DFT results

[HSE06-D3(BJ)//r2SCAN+rVV10] HfF4(100) surface with one added formula unit of HfF4, reaction Hf(CH3)2* + F* + Al(CH3)3(g) → Hf(CH3)3* + AlF(CH3)2(g) at the added Hf atom (originally bonded to 6 F), 1.52 nm² surface cell (remark: not checked against measurements): ΔE_uptake of the ligand = 0.17 eV
[HSE06-D3(BJ)//r2SCAN+rVV10] fluorinated (0001)-oriented alpha-phase Al2O3, fluorine areal density 10.2×10¹⁴ cm⁻², reaction Al(OCH3)* + F* + CH3OH(g) → Al(OCH3)2* + HF(g) at a top Al atom (originally bonded to 3 F and 3 O), reconstructed surface, 1.37 nm² cell (remark: not checked against measurements; the starting site has a lower form; the surface has many rebuilt forms, and lower ones may exist): ΔE_uptake of the ligand = -0.21 eV
[ωB97M-V//r2SCAN+rVV10] fluorinated (-111) facet of m-ZrO2 carrying 18.0 F per square nanometre, reaction Zr* + PMe3(g) → Zr(PMe3)* at a top Zr atom (originally bonded to already come out onto the surface, 6.4 Å from its site, and has 6 F), reconstructed surface, 1.33 nm² cell (remark: not checked against measurements; a state may be metastable; the surface has many rebuilt forms, and lower ones may exist; the surface is metastable, as it has a lower form): ΔE_uptake of the ligand = -1.29 eV
[rev-vdW-DF2//r2SCAN+rVV10] LaF3(0001), reaction La* + F* + iPrOH(g) → La(OiPr)* + HF(g) at a top La atom (originally bonded to 9 F), 1.33 nm² cell (remark: not checked against measurements): ΔE_uptake of the ligand = 0.36 eV
[rev-vdW-DF2//r2SCAN+rVV10] α-AlF3(01-12) at its fivefold site, reaction Al* + THF(g) → Al(THF)* at a top Al atom (originally bonded to 5 F), 1.92 nm² cell (remark: not checked against measurements): ΔE_uptake of the ligand = -1.80 eV
[r2SCAN+rVV10] alpha-cristobalite SiO2 (101) surface bearing 4.9 F per square nanometre, reaction Si* + F* + Ga(NMe2)3(g) → Si(NMe2)* + GaF(NMe2)2(g) at a top Si atom (originally bonded to 3 O and 1 F), 1.63 nm² surface cell (remark: not checked against measurements): ΔE_uptake of the ligand = -0.04 eV
[r2SCAN+rVV10] ZnF2(110), reaction Zn* + F* + HNMe2(g) → Zn(NMe2)* + HF(g) at a top Zn atom (originally bonded to 5 F), 1.65 nm² surface cell (remark: not checked against measurements): ΔE_uptake of the ligand = 0.96 eV
[RPBE//r2SCAN+rVV10] fluorinated (-111) facet of m-HfO2 carrying 18.3 F per square nanometre, reaction Hf* + F* + HNMe2(g) → Hf(NMe2)* + HF(g) at a top Hf atom (originally bonded to already come out onto the surface, 6.3 Å from its site, and has 6 F), reconstructed surface, 1.31 nm² cell (remark: not checked against measurements; the surface has many rebuilt forms, and lower ones may exist; the surface is metastable, as it has a lower form): ΔE_uptake of the ligand = 1.23 eV